First-principles data

## NbW2C3 in P63/mmc
PET-OMat-S (machine-learned potential) results
remark: without LO-TO splitting
top zone-centre optical mode: 715 cm^-1

## Y2SSe2 in P-6m2, +2% biaxial strain in the (0001) plane
GW (G0W0@PBE) results
computed direct band gap: 2.771 eV

## monoclinic VZr3S8 in P2/m, no. 10
LDA results
D(E) averaged from about 0.4 eV below to about 0.4 eV above EF: 0.339 states/eV per atom
near-EF spin polarization: 58.50 %
maximum local spin moment: 0.948 μ_B

## monoclinic ZnMg2O3 in C2/m, no. 12, -2% (001) biaxial strain
rigid-ion Morse (force field) results
atomic volume: 9.1 Å3/atom